Simulation summary

[r²SCAN+rVV10] an NbOI2-type monolayer of TaOClI (Cl and I on alternate bridges, with the metals paired across Cl), in a form with the metals paired across the other halogen, from a polar start, on its own relaxed lattice (remark: not checked against measurements; it has no polar well): energy relative to the polar form = 1.25 meV per 8-atom cell
[LDA] an NbOI2-type monolayer of TaOI2, in a form with no polar shift, on its own relaxed lattice (remark: not checked against measurements; it has no polar well): energy relative to the polar form = 0.0 meV per 8-atom cell